First-principles data

Task: estimate the r2SCAN result for NbZnF₆ [#194].
Answer: ρ 3.53 g/cm^3, ΔE vs. competing phases 76 meV atom⁻¹ and E_coh 4.59 eV atom⁻¹

Task: estimate the r2SCAN+D4 result for SiCNF₃ [#160].
Answer: formation enthalpy -1.98 eV atom⁻¹

Task: estimate the r2SCAN result for MnTiSi [#62].
Answer: volume per atom 14.2 Å³/atom

Q: What does r2SCAN give for NaLiHgO2 [Cccm]?
A: The K0 is 43 GPa.